| Formula | Symmetry | Case | Method | Result |
|---|---|---|---|---|
| cubic AuGaCr4S8 | F-43m | - | r²SCAN and PBEsol+U | highest longitudinal piezoelectric constant e 0.14 C m⁻²; largest longitudinal piezoelectric modulus d 1.6 pC/N; largest shear component of the piezoelectric strain tensor 2.7 pC/N; magnitude of dh 0.0 pC/N; longitudinal g_max 12.5 mV m/N; largest electromechanical coupling k_t² 0.1 % |
| trigonal MgAl2Si2 | P-3m1 | holes | HSE06+SOC | maximum S²σ/τ at 300 K 3.2 ×10¹⁰ W/(m K² s); maximum S²σ/τ at 600 K 10 ×10¹⁰ W/(m K² s); maximum S²σ/τ at 900 K 15 ×10¹⁰ W/(m K² s) |